Calculated properties

We ran transition-state theory on PBEsol on a single Ir adatom at a B-type step on Ir(111) with 50% Co in the edge row, at every other site (remark: the same calculation in r2SCAN+rVV10 missed its lab check on barriers; the adatom is metastable, as it's lower once it enters or rearranges the surface; the added element's arrangement is assumed) and found that its jump rate per path over the step edge to the lower terrace at 25 °C is 28 s⁻¹, its jump rate per path over the step edge to the lower terrace at 100 °C is 4200 s⁻¹, its jump rate per path over the step edge to the lower terrace at 250 °C is 1.3e+06 s⁻¹ and its jump rate per path over the step edge to the lower terrace at 400 °C is 3e+07 s⁻¹. We ran transition-state theory on RPBE on a single Pd adatom at a close-packed step of Ni(100) (remark: the same calculation in r2SCAN+rVV10 missed its lab check on barriers) and found that its jump rate per path over the step edge to the lower terrace at 25 °C is 0.00028 s⁻¹, its jump rate per path over the step edge to the lower terrace at 100 °C is 0.46 s⁻¹, its jump rate per path over the step edge to the lower terrace at 250 °C is 2200 s⁻¹ and its jump rate per path over the step edge to the lower terrace at 400 °C is 230000 s⁻¹. When an individual Ag adatom at the Os(0001) B-step with triangular microfacets is calculated with transition-state theory on RPBE with r2SCAN+rVV10's prefactor (remark: the same calculation in r2SCAN+rVV10 missed its lab check on barriers), the jump rate per path over the step edge to the lower terrace at 25 °C is 1.4e+06 s⁻¹, the jump rate per path over the step edge to the lower terrace at 100 °C is 2.2e+07 s⁻¹, the jump rate per path over the step edge to the lower terrace at 250 °C is 5e+08 s⁻¹ and the jump rate per path over the step edge to the lower terrace at 400 °C is 2.8e+09 s⁻¹. We ran transition-state theory on r2SCAN+rVV10 on an isolated Ti adatom at the A-type step (square microfacet) of Cu(111) (remark: this method missed its lab check on barriers; the adatom is metastable, as it's lower once it enters or rearranges the surface) and found that its jump rate per path over the step edge to the lower terrace at 25 °C is 0.0015 s⁻¹, its jump rate per path over the step edge to the lower terrace at 100 °C is 1.5 s⁻¹, its jump rate per path over the step edge to the lower terrace at 250 °C is 4300 s⁻¹ and its jump rate per path over the step edge to the lower terrace at 400 °C is 350000 s⁻¹. We ran transition-state theory on r2SCAN+rVV10 on a single Mg adatom at an A step (with a square microfacet) of Al(111) (remark: this method missed its lab check on barriers) and found that its jump rate per path over the step edge to the lower terrace at 25 °C is 7.7e+08 s⁻¹, its jump rate per path over the step edge to the lower terrace at 100 °C is 3.9e+09 s⁻¹, its jump rate per path over the step edge to the lower terrace at 250 °C is 2.5e+10 s⁻¹ and its jump rate per path over the step edge to the lower terrace at 400 °C is 6.8e+10 s⁻¹. We ran transition-state theory on PBEsol on a single Au adatom at a B step (with a triangular microfacet) of Zr(0001) (remark: the same calculation in r2SCAN+rVV10 missed its lab check on barriers) and found that its jump rate per path over the step edge to the lower terrace at 25 °C is 1.4 s⁻¹, its jump rate per path over the step edge to the lower terrace at 100 °C is 380 s⁻¹, its jump rate per path over the step edge to the lower terrace at 250 °C is 220000 s⁻¹ and its jump rate per path over the step edge to the lower terrace at 400 °C is 7.4e+06 s⁻¹. When a single Au adatom at a step running parallel to the close-packed rows of Au(100) is calculated with transition-state theory on PBEsol with r2SCAN+rVV10's prefactor (remark: the same calculation in r2SCAN+rVV10 missed its lab check on barriers), the jump rate per path over the step edge to the lower terrace at 25 °C is 0.033 s⁻¹, the jump rate per path over the step edge to the lower terrace at 100 °C is 20 s⁻¹, the jump rate per path over the step edge to the lower terrace at 250 °C is 29000 s⁻¹ and the jump rate per path over the step edge to the lower terrace at 400 °C is 1.6e+06 s⁻¹. When a single Co adatom at a close-packed step of Nb(110) is calculated with transition-state theory on PBEsol (remark: the same calculation in r2SCAN+rVV10 missed its lab check on barriers; functionals disagree on its spin), the jump rate per path over the step edge to the lower terrace at 25 °C is 1.3e-09 s⁻¹, the jump rate per path over the step edge to the lower terrace at 100 °C is 2.4e-05 s⁻¹, the jump rate per path over the step edge to the lower terrace at 250 °C is 1.8 s⁻¹ and the jump rate per path over the step edge to the lower terrace at 400 °C is 890 s⁻¹. We ran transition-state theory on r2SCAN+rVV10 with PBEsol's prefactor on an isolated Ta adatom at the A-type step (square microfacet) of Pt(111) (remark: this method missed its lab check on barriers; the adatom is metastable, as it's lower once it enters or rearranges the surface; the program warned about an electronic state; the slab's magnetism may be an artefact) and found that its jump rate per path over the step edge to the lower terrace at 25 °C is 2.3e-11 s⁻¹, its jump rate per path over the step edge to the lower terrace at 100 °C is 1e-06 s⁻¹, its jump rate per path over the step edge to the lower terrace at 250 °C is 0.20 s⁻¹ and its jump rate per path over the step edge to the lower terrace at 400 °C is 170 s⁻¹. When a single Ti adatom at a B step (with a triangular microfacet) of Rh(111) is calculated with transition-state theory on RPBE with PBEsol's prefactor (remark: the same calculation in r2SCAN+rVV10 missed its lab check on barriers), the jump rate per path over the step edge to the lower terrace at 25 °C is 0.47 s⁻¹, the jump rate per path over the step edge to the lower terrace at 100 °C is 170 s⁻¹, the jump rate per path over the step edge to the lower terrace at 250 °C is 140000 s⁻¹ and the jump rate per path over the step edge to the lower terrace at 400 °C is 6e+06 s⁻¹.